DFT results

perovskite BaTiO3 with 6 Ca for Ba and 6 Hf for Ti in 8 formula units, one quasi-random cell, stress-free, space group Cc, pseudocubic axes a ≤ b ≤ c
functional: PBEsol on r²SCAN+rVV10 geometries
remark: not checked against measurements
average BEC of Hf along a: 5.80 e
mean Hf BEC along b: 5.80 e
average dynamical effective charge of hafnium in the c direction: 5.67 e
average BEC of Ti along a: 5.66 e
mean Ti BEC along b: 5.66 e
average dynamical effective charge of titanium in the c direction: 5.32 e